Computed values

DFT-r2SCAN run on IrAl (space group Pm-3m), free-standing 0.44 nm diameter [111] nanowire, 6 atoms per repeat, as Al3Ir3 finished: proportion of bulk bonds up to 3.11 Å long missing from the unrelaxed as-cut structure = 57 %, fraction of atoms with CN < CN_bulk in the ideal bulk-truncated structure = 100 %
DFT-r2SCAN run on Al3Sc (space group Pm-3m), free-standing 1.3 nm diameter [100] nanowire, 32 atoms per repeat, as Al24Sc8 finished: proportion of bulk bonds up to 3.47 Å long missing from the unrelaxed as-cut structure = 22 %, fraction of atoms with CN < CN_bulk in the ideal bulk-truncated structure = 62 %